{"compound": "double perovskite strontium aluminum niobate", "method": "r2SCAN", "mass per unit volume [g cm⁻³]": 5.50, "E_compound − E_competing phases [meV/atom]": -47, "E_coh [eV per atom]": 6.36}
{"compound": "L10 CuAu", "space_group": "P4/mmm", "system": "(201) surface", "method": "r2SCAN", "remark": "perhaps lowered by a distortion", "surface energy per unit area [J m-2]": 1.26}
{"compound": "Ta6Nb3Hg3N4(0001) surface", "space_group": "P-31m, no. 162", "method": "PBEsol", "surface energy per unit area [J m-2]": 0.83}
{"compound": "Na2CaOs4P4", "space_group": "I4/mmm, no. 139", "method": "HSE06", "calculated band gap E_g [eV]": 0.00}
{"compound": "Tl8Al4Si2Te3Se11", "space_group": "P1, no. 1", "method": "r2SCAN+rVV10", "total magnetic moment per atom [Bohr magnetons per atom]": 0.00}
{"compound": "NaTa4Ni20Cu4Te4", "space_group": "I4/mmm", "method": "r2SCAN+rVV10", "E_f [eV per atom]": -0.24}
{"compound": "Pd3Se(001) surface", "space_group": "Cmcm, no. 63", "method": "r2SCAN", "remark": "on (001), next to Pd", "r2SCAN dissociative adsorption energy of CH4 (adjacent fragments) [eV]": 0.56}
{"compound": "Na2ZnH2Te", "space_group": "Pnma, no. 62", "method": "r2SCAN+rVV10", "modulus of elasticity in shear [GPa]": 13, "modulus of elasticity [GPa]": 34}